1. ZrSnTe4 [P-4m2]: PBE density 6.193 g/cm³, mean distance to the nearest neighbour 2.953 Å, lattice constant a 5.007 Å, lattice constant c 7.704 Å, mean distance from the Te site to its 2 nearest neighbours 2.953 Å
2. BaTi2HfO6 [R3]: PBE (remark: doubtful) density 6.564 g/cm³, mean distance to the nearest neighbour 2.093 Å, lattice constant a 5.520 Å, lattice constant c 14.60 Å, mean distance from the Ti site to its first shell of neighbours 2.058 Å
3. delta-TiN, +1.5% (001) biaxial strain: PBE density 5.237 g/cm³, mean distance to the nearest neighbour 2.111 Å, shortest distance from Ti to its first shell of neighbours 2.111 Å, longest distance from Ti to its first shell of neighbours 2.156 Å, strain normal to the (001) plane -0.592 %; vs observed: unstrained TiN (Fm-3m): density = 5.43 g/cm³ (theoretical (fully dense) value)
4. GaBAsSb [R3m, no. 160]: PBE density 5.455 g/cm³, mean distance to the nearest neighbour 2.246 Å, lattice constant a 3.889 Å, lattice constant c 19.33 Å, mean distance from the B site to its 4 nearest neighbours 2.295 Å